Simulation summary

crystal	space group	case	theory	result
trigonal NbSi5C4Ge2	P3m1	-	DFT (PBEsol)	E_f 0.2 eV atom⁻¹
orthorhombic ordered Cs0.5Rb0.5NaTiO3	Amm2	-	HSE06 hybrid DFT	calculated energy gap 5.2 eV
cubic Pd7Sn	Fm-3m	-	DFT (PBEsol)	E_f -0.3 eV atom⁻¹
monoclinic Mg6NbV2Pb3	C2/m	fixed Mg6Ti2NbPb3 cell	HSE06 hybrid DFT	calculated energy gap 0.0 eV